compound, space group, system, method, remark, result
Al₉FeMg₃Si₅(101̄1) slab, "P6̄2m, No. 189", "outermost layer Al, subsurface Al and MgSi", DFT-r2SCAN, -, work function 3.87 eV
CdZnSe2, P3m1, "(11-20) surface, ending in CdZnSe2 over CdZnSe2, from the bulk band edges", DFT-HSE06, -, ionization energy 6.09 eV
ordered Ge₀.₁₈₇₅Si₀.₈₁₂₅, "P1, No. 1", "indium incorporated on the germanium sublattice (In_Ge), 1a position (0.5, 0.82, 0.06), optimal growth conditions for forming this defect", r2SCAN with HSE06 band edges, -, formation energy with Fermi level in mid gap 1.10 eV
cubic GaAs, -, tellurium-vacancy pair (Te_As–V_As), DFT-HSE06, the host may rearrange around Te_As–v_As(0); Te_As–v_As can rearrange into a lower defect, metastable transition level above valence band (+1/0) 0.35 eV; metastable transition level below conduction band (+1/0) 0.99 eV
M-TaYO₄(110) slab, -, "outermost layer YO, subsurface O", DFT-r2SCAN, -, filled surface states above valence top 0.10 eV; tensile surface stress averaged over directions 1.5 N/m
HfO2, -, "F migration by the interstitial mechanism, monoclinic, charge -1", RPA+ on HSE06's orbitals, this method missed its lab check, migration barrier (within the (1 0 0) plane) 1.64 eV
MoSi2, Pnma, "(100) surface, ending in Si over Si and 2 Mo", DFT-r2SCAN, -, tensile surface stress averaged over directions 1.4 N/m
epsilon-Ag2V4O11, C2/m, "Si on V's site, site 4i at 0.37 0 0.58", DFT-HSE06, -, transition level above valence band (+2/+1) 0.20 eV; transition level below conduction band (+2/+1) 1.69 eV; transition level above valence band (+1/-1) 1.00 eV; transition level below conduction band (+1/-1) 0.89 eV
monoclinic VInO₄(010) slab, "C2/m, No. 12", "outermost layer 2 O (out of 6 O), subsurface In, a half-occupied layer of V, 4 O (out of 6 O) and In₂V₂O₄, from the bulk band edges", DFT-r2SCAN, -, electron affinity 3.90 eV
Pt₂Ni₅(100) slab, "C2/m, No. 12", "outermost layer Ni, subsurface Ni and Ni", DFT-r2SCAN, -, work function 4.42 eV
GeSi₂O₆, "C2/c, No. 15", phosphorus incorporated on the silicon sublattice (P_Si), DFT-HSE06, -, transition level above valence band (+1/-1) 5.14 eV; transition level below conduction band (+1/-1) 1.49 eV
WMo3S8, P-6m2, "S vacancy, site 2h at 1/3 2/3 0.44", DFT-HSE06, -, transition level above valence band (0/-1) 0.91 eV; transition level below conduction band (0/-1) 0.49 eV
Sr6ZrO8, Fm-3m, "Cl on O's site, site 24e at 0.21 0 0", r2SCAN with HSE06 band edges, further charges may be stable, zero phonon line (hole capture at charge 0) 4.79 eV; relaxation energy (hole capture at charge 0) 1.19 eV; mean phonon energy (hole capture at charge 0) 57 meV; lower bound on the Huang Rhys factor (hole capture at charge 0) 20.8; classical barrier to nonradiative capture (hole capture at charge 0) 2.71 eV; emission peak if radiative (hole capture at charge 0) 3.60 eV
Mo₂Ca₃O₇(110) slab, "Cc, No. 9", "outermost layer O (out of CaO), subsurface Ca (out of CaO) and MoO₃, from the bulk band edges", r2SCAN+U, -, ionization energy 3.98 eV
Bi₂Se₂S, "R3m, No. 160", "selenium monovacancy (V_Se), 3a position (0, 0, 0.39), optimal growth conditions for forming this defect", r2SCAN+rVV10 with HSE06 band edges, further charges may be stable, formation energy with Fermi level in mid gap 0.56 eV
chalcopyrite BeSiN₂, -, beryllium interstitial (Beᵢ), r2SCAN with HSE06 band edges, further charges may be stable, unpaired electrons (charge +2) 0.00; unpaired electrons (charge +1) 1
AlFeLa₃S₇(101̄0) slab, "P6₃, No. 173", "outermost layer a half-occupied layer of Fe, subsurface S", DFT-r2SCAN, -, outer atoms move out from slab middle (Fe) -0.70 Å
Al₁₀Co₂Y(001) slab, "Cmcm, No. 63", "outermost layer YAl₄, subsurface Al and, on the other side, outermost layer Al, subsurface Al and Co₂Al₂", DFT-r2SCAN, -, mean surface energy 1.13 J/m²; mean tensile surface stress averaged over directions 2.2 N/m
Ga₂BaSi₂O₈, "C2/c, No. 15", "gallium-on-silicon antisite (Ga_Si), frac. coords [0.14, 0.07, 0.9], Wyckoff symbol 8f", r2SCAN with HSE06 band edges, -, zero phonon line (electron capture at charge 0) 4.03 eV; relaxation energy (electron capture at charge 0) 1.31 eV; mean phonon energy (electron capture at charge 0) 57 meV; lower bound on the Huang Rhys factor (electron capture at charge 0) 23.1; classical barrier to nonradiative capture (electron capture at charge 0) 1.41 eV; emission peak if radiative (electron capture at charge 0) 2.72 eV
2H-MoTe2, P63/mmc, "Mo on Te's site, in the growth that favours it most", r2SCAN+rVV10 with HSE06 band edges, -, formation energy with Fermi level in mid gap 4.08 eV
AlCd₂AgSe₄(101) slab, "I4̄2m, No. 121", "outermost layer a half-occupied layer of Ag, subsurface Se, from the bulk band edges", r2SCAN+rVV10, -, ionization energy 5.93 eV
SnZnCu₂SeS₃, "P1, No. 1", "aluminum incorporated on the tin sublattice (Al_Sn), at the chemical potential limit most favorable to the defect", r2SCAN with HSE06 band edges, -, formation energy with Fermi level in mid gap 0.37 eV
MoPr₂B₂O₉, "P1̄, No. 2", "oxygen monovacancy (V_O), 2i position, fractional coordinates 0.36, 0.06, 0.38", DD-RSH-CAM, further charges may be stable; 4f levels left out, transition level above valence band (+2/+1) 3.21 eV; transition level below conduction band (+2/+1) 3.24 eV; transition level above valence band (+1/0) 4.41 eV; transition level below conduction band (+1/0) 2.03 eV
Bi₂AgSe₃Cl, "P2₁/m, No. 11", "chlorine-on-selenium antisite (Cl_Se), 2e site (0.2, 0.25, 0.66)", r2SCAN+rVV10 with HSE06 band edges, -, transition level above valence band (+1/0) 1.10 eV; transition level below conduction band (+1/0) 0.00 eV
ordered Mg₀.₅Zn₀.₅Se, "Pmc2₁, No. 26", selenium-on-zinc antisite (Se_Zn), r2SCAN+rVV10 with HSE06 band edges, further charges may be stable, transition level above valence band (+2/+1) 0.28 eV; transition level below conduction band (+2/+1) 2.73 eV; transition level above valence band (+1/0) 0.71 eV; transition level below conduction band (+1/0) 2.29 eV; transition level above valence band (0/-2) 1.80 eV; transition level below conduction band (0/-2) 1.20 eV
2H-WSe₂, -, nitrogen-vacancy pair (N_Se–V_W), DFT-HSE06, -, net spin moment (charge -2) 1 μB; net spin moment (charge -3) 0 μB
BaAgSeBr, R-3m, -, DFT-HSE06, -, calculated layer band gap 2.58 eV
wolframite InTaO4, P2/c, "(001) surface, ending in O over O and InTa", DFT-r2SCAN, -, calculated gap at face 3.33 eV
ordered In₀.₅Al₀.₅N, "Pna2₁, No. 33", aluminum monovacancy (V_Al), r2SCAN with HSE06 band edges, further charges may be stable, transition level above valence band (0/-1) 1.96 eV; transition level below conduction band (0/-1) 0.82 eV; transition level above valence band (-1/-2) 2.30 eV; transition level below conduction band (-1/-2) 0.47 eV; transition level above valence band (-2/-3) 2.76 eV; transition level below conduction band (-2/-3) 0.02 eV
AlScLa₂O₆, "P2₁/c, No. 14", aluminum-on-scandium antisite (Al_Sc), r2SCAN with HSE06 band edges, -, zero phonon line (electron capture at charge +1) 5.41 eV; relaxation energy (electron capture at charge +1) 0.89 eV; mean phonon energy (electron capture at charge +1) 58 meV; lower bound on the Huang Rhys factor (electron capture at charge +1) 15.3; classical barrier to nonradiative capture (electron capture at charge +1) 5.72 eV; emission peak if radiative (electron capture at charge +1) 4.52 eV
InAsSe3, Cmc21, "(010) surface, ending in Se over Se and As, from the bulk band edges", DFT-HSE06, -, electron affinity 4.57 eV
SrTl₂O₂, "R3̄m, No. 166", -, r2SCAN+rVV10, -, exfoliation energy 23.6 meV/Å²; exfoliation energy 53 meV/atom; layer ionisation energy 5.40 eV; layer electron affinity 2.75 eV